When PtNiCu<sub>2</sub> in C2/m (at 1.5 GPa) is calculated with DFT-PBE, the cell volume per atom is 12.6 Å3/atom. We ran Stillinger-Weber (force field) on Cd<sub>3</sub>ZnSe<sub>2</sub>Te<sub>2</sub> in P3m1 and found that its cell volume per atom is 29.2 Å3/atom. We ran DFT-PBEsol on MgAl2CGe in P3m1 (at 3 GPa) and found that its cell volume per atom is 14.9 Å3/atom. We ran MACE-MPA-0 (machine-learned potential) on ordered Si<sub>0.5</sub>Ge<sub>0.5</sub>O<sub>2</sub> in P2<sub>1</sub> and found that its cell volume per atom is 16.5 Å3/atom.